Si-substituted wurtzite GaN (cation-site fraction 18.8%) with compensating cation vacancies (cation-site fraction 6.25%), fully relaxed, single Ga₃₆Si₉N₄₈ SQS / PBEsol (remark: the same calculation in r2SCAN+rVV10 missed its lab check) / optical permittivity perpendicular to c 5.47 / optical permittivity along c 5.63
gas-phase protolysis Si(CH3)3(N(CH3)2) + HI → SiI(CH3)2(N(CH3)2) + CH4 / PBE0-D3(BJ)//ωB97X-D3(BJ) (remark: the same calculation in ωB97M-V missed its lab check on activation energies) / activation enthalpy at 298 K (from separated reactants, singlet path) 88.9 kJ/mol
tetragonal (P42/nmc) ZrO2 with La on 12.5% of the cation sites and compensating vacancies on 3.12% of the O sites, with the dopants clustered on neighbouring sites, supercell of Zr₂₈La₄O₆₂, σ_ij = 0 for all components / r2SCAN+rVV10 (remark: the tetragonal cell is distorted, and is tetragonal only on average; the atoms moved further after the cell was relaxed, which leaves some stress) / effective coordination number of La 7.4 / mean bond length of La 2.425 Å / effective coordination number of Zr 6.5 / mean bond length of Zr 2.147 Å / effective coordination number of O 3.3 / mean bond length of O 2.165 Å
gas-phase ion-pair formation e⁻ + AlBr3(OMe2) → AlBr2(OMe2)⁺ + Br⁻ + e⁻ / ωB97M-V//ωB97X-D3(BJ) (remark: not checked against measurements) / thermochemical threshold energy at 0 K 7.07 eV
amorphous In-Ga-Zn oxide (In:Ga:Zn = 4:1:1), H atom (neighbours Zn at 1.66 Å (which has 3 O), In at 2.07 Å (5 O); nearest O at 2.55 and 2.58 Å) at interstitial H (charge -1; as H on metal; nearest metals Zn at 1.7 Å, In at 2.1 Å, Ga at 2.2 Å, In at 3.2 Å and In at 3.7 Å) / HSE06 on r2SCAN geometries (remark: such values missed their lab check, which had only other elements; a learned potential made the glass; usually not the lowest form at this charge; includes a lasting rearrangement of the glass) / quadrupole coupling C_Q of ²H 0.054 MHz / field-gradient asymmetry η 0.50
PdCd in #123 / r²SCAN (remark: not checked against measurements) / product ρλ of resistivity and mean free path (constant mean free path, along a) 14.6 ×10⁻¹⁶ Ω m² / product ρλ of resistivity and mean free path (constant mean free path, along c) 8.53 ×10⁻¹⁶ Ω m² / product ρλ of resistivity and mean free path (constant mean free path, averaged over directions) 11.8 ×10⁻¹⁶ Ω m²
surface reaction CHCC_ads → CCC_ads + H_ads on single-crystal Ru(101̄5) / harmonic transition-state theory on RPBE//rev-vdW-DF2 / log10 of the forward rate constant in s⁻¹ (200 °C) 0.3 / log10 of the forward rate constant in s⁻¹ (300 °C) 2.6 / log10 of the forward rate constant in s⁻¹ (400 °C) 4.2 / log10 of the backward rate constant in s⁻¹ (300 °C, per site at unit coverages) 5.3
hydrogenated amorphous silicon carbide (SiC:H) with 42% H (modelled as Si40C44H60), reaction Si-Si + H2O → Si-OH + H-Si of one molecule with one Si-Si bond, at one 2.4 Å bond picked as typical, with the attacked Si bonded to 1 H, 1 C and 2 Si, and the leaving Si to 3 C and 1 Si at angles of 89°, 111° and 119° to the bond / r2SCAN+rVV10 (remark: this method missed its lab check on reaction energies; the glass is a bond-switching model) / reaction energy (from the free gas and the empty glass, negative if favourable) 0.14 eV
amorphous Si3N4 with 4.3 F and 4.3 NH per nm², reaction MoCl5 → MoCl4* + Cl* (opening one of the surface's Si-N bonds), 1.16 nm² cell / optB88-vdW//r2SCAN+rVV10 (remark: r2SCAN+rVV10 missed its lab check on barriers; its edge-sharing tetrahedra may be unusually reactive; one patch of a glass that a learned potential made; the slab has a lower form) / activation barrier (from the adsorbed state) 0.50 eV / transition-state energy (relative to the separated reactants) -0.53 eV
t-Hf₀.₅Zr₀.₅O₂ (110) slab in vacuum (P42/nmc, 7 cation layers), pristine surface, alternating planes of hafnium and zirconium, indexed using lattice parameters 3.6, 3.6 and 5.2 Å / r2SCAN on r2SCAN+rVV10 geometries (remark: not checked against measurements; the film left that phase as it relaxed, and what it became depends on the search) / excess energy per surface area (mean of both faces, relative to the crystal) 1.291 J/m² / energy relative to the bulk monoclinic (P21/c) phase 415.9 meV per cation / magnitude of the difference between its faces' vacuum levels 0.10 eV
aqueous hydrolysis of the Si-O bond of Si(NH₂)₂(OH)-OSiH₃ (SiON cluster model) assisted by H₃PO₄, 3 additional explicit water molecules, 1 M etchant, associative mechanism / r2SCAN-D4/SMD//B3LYP-D4 (remark: this method missed its lab check) / Gibbs energy of the reactant complex relative to the separated reactants (25 °C) -11.8 kJ/mol / Gibbs energy of the first intermediate relative to the separated reactants (adduct, 25 °C) -40.4 kJ/mol / Gibbs energy of the second transition state relative to the separated reactants (H transfer, 25 °C) -29.7 kJ/mol / Gibbs energy of the second intermediate relative to the separated reactants (adduct, 25 °C) -65.1 kJ/mol / Gibbs energy of the third transition state relative to the separated reactants (Si-O forms, 25 °C) -29.9 kJ/mol / Gibbs energy of the third intermediate relative to the separated reactants (adduct, 25 °C) -57.6 kJ/mol
wurtzite AlN with Ca on 8.33% of the cation sites and Hf on 8.33% of the cation sites, (0001) film at 0% biaxial strain, one quasi-random Al40Ca4Hf4N48 cell, single domain / r2SCAN+rVV10 (remark: not checked against measurements) / elastic constant C11 331 GPa / elastic constant C12 140 GPa / elastic constant C13 118 GPa / elastic constant C33 290 GPa / elastic constant C44 101 GPa
pair of neutral N and Pb atoms in vacuum, ΔE = E_pair − ΣE_atom, lowest electronic state identified / scalar-relativistic MP2 (remark: not checked against measurements; lacks spin-orbit coupling, which matters here) / interaction energy (1.4 Å apart) 7.309 eV / interaction energy (1.5 Å apart) 3.026 eV / interaction energy (1.6 Å apart) 0.575 eV / interaction energy (1.8 Å apart) -1.113 eV
Σ5 (740)/(810)[001] asymmetric tilt grain boundary in diamond-cubic Si / PBEsol (remark: from thin grains and few k-points, so it can be tenths of an eV off) / highest occupied level relative to the bulk valence band maximum -0.12 eV / lowest empty level relative to the bulk conduction band minimum 0.17 eV
Mo(NtBu)2(NMe2)2 adsorbed on bare Co(0001), not dissociated, surface concentration 0.68E14 cm-2 / vdW-DF2 (remark: partly dissociated, with a bond stretched by over 18%) / shortest bond from adsorbate Mo to surface Co 2.38 Å
P42/mnm SnO₂ with [F_O] = 1.7×10²¹ cm⁻³ (3.12% of O sites), non-SOC calculation, ordered array of neutral impurities, host at its undoped r2SCAN lattice constants / r²SCAN (remark: the same calculation in HSE06 missed its lab check) / calculated change in the band gap (undoped host with as many electrons in jellium) -0.012 eV / rise of the absorption edge (undoped host with as many electrons in jellium) 1.813 eV / optical effective mass (undoped host with as many electrons in jellium) 0.453 m_e / unscreened plasma energy (undoped host with as many electrons in jellium) 2.29 eV
amorphous In-Ga-Zn oxide (In:Ga:Zn = 2:1:1), O atom (bonded to 2 In and 1 Zn; 2.91 Å from the defect) at an O vacancy (charge 0; the missing O was bonded to 2 In and 2 Zn; nearest metals In at 1.3 Å, In at 1.8 Å, Zn at 2.3 Å, Zn at 2.7 Å and Ga at 3.5 Å) / r²SCAN (remark: such values missed their lab check; a learned potential made the glass; includes a lasting rearrangement of the glass) / quadrupole coupling C_Q of ¹⁷O 3.65 MHz / field-gradient asymmetry η 0.58
elemental tantalum in #229, [11̄0] step on the (110) surface, vicinal model: unreconstructed (5 5 2̄), single-height steps, terrace width = 8.2 Å / LDA on rescaled PBEsol geometries (remark: the same calculation in r2SCAN+rVV10 missed its lab check) / step formation energy per period 922 meV / step formation energy per length 200.1 meV/Å
pristine W(110), reaction HfCp(NMe2)3 → C11H22HfN3* + H* (by C-H scission; HfCp(NMe2)3 = (cyclopentadienyl)tris(dimethylamido)hafnium) at a full inhibitor layer of butyl(dimethylamino)dimethylsilane (bound by SiMe2(nBu)(NMe2) → SiC8H20N* + ½ H2; 2.0 per nm²), less one molecule per cell,, 1.48 nm² slab cell, gas phase at 10 Pa / transition-state theory on r2SCAN+rVV10 (remark: not checked against measurements; from a constrained structure, not a true saddle; the top may be a constrained point on the way into the layer; with estimated vibrations) / Arrhenius activation energy of the reaction from the adsorbed state (250 °C) 0.37 eV / log10 of the prefactor of the reaction from the adsorbed state in s⁻¹ (250 °C) 12.1 / log10 of the rate constant of the reaction from the adsorbed state in s⁻¹ (250 °C) 8.5 / log10 of the reverse rate constant in s⁻¹ (250 °C) -1.4 / log10 of the reaction probability per collision (250 °C) -2.3
osmium in #194, vacancy-trapped oxygen, O neighboring 3 Os, incl. vacancy formation, μ_O from H₂O with H₂ as product / PBEsol on rescaled r2SCAN geometries (remark: not checked against measurements) / solution energy (without zero-point energy) 5.04 eV / solution energy (with zero-point energy from r2SCAN) 4.84 eV
otherwise clean Ge(001)-2x1 strained in plane by −3.0%, reaction H* + H* → H2(g) (recombinative desorption) at neighbouring atoms of two dimers in one row (Ge-H and Ge-H), in-plane supercell area 2.41 nm² / r2SCAN+rVV10 (remark: not checked against measurements; a state with two lone dangling bonds may have a lower, spin-polarized form) / reaction energy (to the separated products) 0.83 eV / reaction energy (to the adsorbed products, before desorption) 1.04 eV
hydroxylated α-Al₂O₃(0001) with a bridging OH density of 15.3 nm⁻², cell's unreacted O-H bonds (17, held in place) around the step O-HfCl3* + H2O → O-HfCl2(OH)* + HCl (earlier: HfCl4 binds at O-H and loses Cl as HCl), 1.4 nm² per periodic cell / PBEsol Born charges (remark: not checked against measurements; rough, from few k-points) / summed infrared intensity of their stretches (before the step, field normal to the surface) 318 km/mol
amorphous Ta2O5 with 4.7 OH per nm², reaction O-H* + RuCp2 → O-Ru(C5H5)* + CpH (RuCp2 = bis(cyclopentadienyl)ruthenium), 1.27 nm² cell / HSE06-D3(BJ)//r2SCAN+rVV10 (remark: r2SCAN+rVV10 missed its lab check on barriers; one patch of a glass that a learned potential made; the slab has a lower form) / activation barrier (from the adsorbed state) 1.57 eV / transition-state energy (relative to the separated reactants) 0.25 eV
NF₃ on Ir(111) precovered with 0.25 ML O in fcc sites, (2×2) cell, not dissociated, surface concentration 0.98E14 cm-2 / rev-vdW-DF2 (remark: at best metastable, as a reacted form is lower in r2SCAN+rVV10) / shortest bond from adsorbate N to surface Ir 2.02 Å
nickel monosilicide in #62, isolated [100] wire in vacuum, 1.19 nm in diameter,, wire stoichiometry Ni₂₄Si₂₄, 48 atoms in the 1D unit cell / r²SCAN / share of the bulk's bonds lost in the ideal cut (bonds of up to 2.72 Å) 18 % / share of undercoordinated atoms in the ideal cut 56 %
an extra Mg atom in amorphous Al2O3, mean over cells' lowest sites / DD-PBE0 on r2SCAN geometries (remark: not checked against measurements; a learned potential made the glass; charge or spin leaves the guest in some cells; a charge between them is left out, as it didn't stay on the guest) / transition level above valence band (+2/0) 5.52 eV
gas-phase dissociative ionization e⁻ + Ta(O)Me3 → Ta(O)Me2 + CH3⁺ + 2 e⁻ / B2GP-PLYP-D3(BJ)//ωB97X-D3(BJ) (remark: not checked against measurements) / thermochemical threshold energy at 0 K 13.26 eV
decomposition of the MoH adsorbate to Mo and H adatoms on silicon-terminated tetragonal MoSi₂(112) / rev-vdW-DF2 (remark: the barrier may be too low, as DFT didn't follow the whole path) / Mo-H distance in the transition state (breaking bond) 2.37 Å / magnitude of the transition state's imaginary frequency (rigid slab) 377 cm-1 / net Bader charge on the adsorbate in the transition state -0.25 e / zero-point correction to the forward barrier -0.05 eV
amorphous indium-gallium oxide (1:1 In:Ga), Ga atom (neighbours O at 1.81, 1.87, 1.99 and 2.08 Å; H at 1.59 Å; nearest metal Ga at 3.04 Å; 1.58 Å from the defect) at an O vacancy holding one H (charge -1; as H on metal; the missing O was bonded to 3 In and 1 Ga; nearest metals Ga at 1.7 Å, In at 1.8 Å, In at 2.5 Å, Ga at 3.6 Å and Ga at 3.7 Å) / LAK on r2SCAN geometries (remark: such values missed their lab check; a learned potential made the glass; metals trap two of the electrons, and in HSE06 such forms are almost never as stable as charge +1; the sign means little, as η is near 1) / quadrupole coupling C_Q of ⁷¹Ga 15.8 MHz / field-gradient asymmetry η 0.90
lanthanum disilicide in #141, native lanthanum interstitial (Laᵢ) / PBEsol (remark: the same calculation in r2SCAN missed its lab check on diffusion in compounds; its lowest form is La on Si's site plus Si interstitial; a lower path may exist) / migration barrier (in the basal plane) 0.88 eV / activation energy of diffusion, formation plus migration (in the basal plane, stoichiometric crystal at 300 °C) 7.87 eV / migration barrier counted from the lowest metastable state on its path (in the basal plane) 0.35 eV / migration barrier (along c) 1.10 eV / activation energy of diffusion, formation plus migration (along c, stoichiometric crystal at 300 °C) 8.09 eV / migration barrier counted from the lowest metastable state on its path (along c) 0.82 eV
rutile-structured TiO₂ with 1 aluminum substituted for titanium and 1 interstitially incorporated hydrogen per 8 formula units, lowest-energy configuration sampled, (001) thin film at +2% biaxial epitaxial strain, space group P1, axes referred to ideal rutile with a ≤ b, monodomain at 0 K and constant strain / PBEsol (remark: the same calculation in r2SCAN+rVV10 missed its lab check; the cell is polar, so this may be a frozen ferroelectric's response; r2SCAN+rVV10 missed a lab check of how strain shifts anatase's soft mode; undoped rutile TiO2 comes out much too soft) / polarization induced by 1 MV/cm (normal to the film, in the softer sense) 15.15 μC/cm² / energy density stored at 1 MV/cm (normal to the film, in the softer sense) 7.18 J/cm³
gaseous W(CO)5(PH3) / PBE0-D3(BJ) / dipole moment 4.00 D / HOMO energy -6.71 eV / calculated HOMO-LUMO gap 4.93 eV / zero-point energy 182.4 kJ/mol / standard entropy at 298 K 499 J/(mol K) / harmonic wavenumber of the strongest infrared band 2063 cm-1